Calculated properties

compound, symmetry, functional, bulk modulus [GPa]
ordered LaCuGe₀.₅Sn₀.₅, No. 187, SevenNet-l3i5 (machine-learned potential), 64
ZnInAlS₄, No. 82, HSE06, 42